DFT results

[r2SCAN+rVV10] InN(10-10) clean surface, reaction GeH4(g) → GeH3* + H* (dissociative adsorption; GeH3 goes to the N atom and H to the In atom) at two top atoms that face each other across a trough (bare In and bare N), surface supercell of 1.61 nm²: d(Ge–N) at the TS (bond formed) = 2.26 Å, d(H–In) at the TS (bond formed) = 1.98 Å, transition-state interatomic distance of the Ge–H bond broken in the reaction = 1.67 Å, lower bound on the size of the imaginary frequency along the reaction coordinate at the TS = 94 cm⁻¹